Computed values

Calculations on the Hf2ZnIn (110) surface [P4/mmm, #123] (10.7 Å film) with PET-OMAD-S (machine-learned potential) yield a surface energy per unit area of 1.63 J m⁻².